DFT results

Compound & Space group & Method & Reflectance (450 nm) [%] & Reflectance (550 nm) [%] & Reflectance (633 nm) [%] & Reflectance (650 nm) [%] \\
\hline
orthorhombic TaNiAl intermetallic & #74 & DFT (r2SCAN) & 49 & 54 & 57 & 58 \\